Computed values

crystal & symmetry & system & theory & remark & result & measured \\
\hline
BiCuCa & P63mc & - & DFT-PBEsol & - & density of states within about 0.4 eV of the Fermi energy 0.111 states/eV per atom & - \\
wurtzite MgSe & P63mc & platinum incorporated on the magnesium sublattice, on 1 of 24 sublattice sites & DD-r2SCANH & - & calculated maximum gap around the Fermi energy 2.411 eV; calculated energy separation between the highest filled and lowest empty states 2.411 eV; total spin magnetic moment of the cell 2 μB; highest spin magnetic moment among all atomic sites 1.094 μB & undoped MgSe (zinc blende, F-43m): band gap 4.05 eV (300 K) \\
ZrTl2Se3 & P21/m & - & PET-OMAD-S (machine-learned potential) & - & Voigt–Reuss–Hill shear modulus 16.29 GPa; polycrystalline Young's modulus (Hill) 41.43 GPa; Hill-averaged Poisson ratio 0.271; vL (polycrystal) 2.626 km s⁻¹; transverse sound velocity vt of the polycrystalline aggregate 1.471 km s⁻¹; θD from the mean sound velocity 162.3 K & - \\
GaIn2As3 & Pm & neutral vacant indium site (site 2 of 4), 24-atom cell, chemical potentials of the pure elements & SCAN+rVV10 & doubtful: it includes the strain energy of another functional's geometry & defect formation enthalpy ΔHf 3.52 eV & - \\
W2CuCaO8 & P-1 & neutral copper on the tungsten site, supercell of 36 atoms & HSEsol & - & calculated energy separation between the highest filled and lowest empty states 1.805 eV; total spin magnetic moment of the cell 4 μB; highest spin magnetic moment among all atomic sites 0.876 μB & - \\
ScCaSe2 & P4/mmm & - & optPBE-vdW & doubtful: it includes the strain energy of another functional's geometry & E_form -1.81 eV per atom & - \\
ZrSrO3 & C2/m & neutral native zirconium interstitial, supercell of 40 atoms & DFT-HSE06 & doubtful: the moment doesn't fit the electron count, so bands are partly filled on this k-mesh & calculated maximum gap around the Fermi energy 3.065 eV; calculated energy separation between the highest filled and lowest empty states 0.000 eV; total spin magnetic moment of the cell 0.999 μB; highest spin magnetic moment among all atomic sites 0.548 μB & - \\
Ir3Hf2Sc2 & R-3m & silver incorporated on the iridium sublattice (11-fold site), on 1 of 21 sublattice sites & optB88-vdW & doubtful: it includes the strain energy of another functional's geometry & energy of substitution 2.69 eV & - \\
Be12Au & I4/mmm & neutral H interstitial, 52-atom cell & optB88-vdW & - & density of states within about 0.4 eV of the Fermi energy 0.226 states/eV per atom & - \\
Y2Ni2AlGa3 & Cm & - & DFT-HSE06 & - & mean atomic volume 17.3 A^3/atom & - \\
HgCu2SiS2Se2 & P1 & - & DFT-HSE06 & - & calculated band gap 1.31 eV & - \\
AlV3 & P4/mmm & tantalum incorporated on the vanadium sublattice (9-fold site), Ta doping level: 8.33% & DFT-r2SCAN & - & density of states within about 0.4 eV of the Fermi energy 0.776 states/eV per atom & - \\
Cd2GeAs4 & Pnma & bismuth incorporated on the arsenic sublattice (3-fold site), on 1 of 16 sublattice sites & DFT-HSE06 & doubtful: the k-points may have missed a band edge, or a crossing of bands & calculated maximum gap around the Fermi energy 0.694 eV; calculated energy separation between the highest filled and lowest empty states 0.694 eV & - \\
ScAgP2Se6 & - & Bi substituting for Se in a sheet, 1 in 18 & DFT-HSE06 & doubtful & vacuum work function 5.07 eV & - \\
Al5PdCo4 & P4/mmm & (101) surface, 11.0 Å thick film & DFT-PBEsol & - & magnetization M 0.16 μB per atom & - \\
La2Ni3Ga2 & P21/m & Al substituting for Ga, 1 in 8 & DFT (LDA) & doubtful: it includes the strain energy of another functional's geometry & energy of substitution 0.09 eV & - \\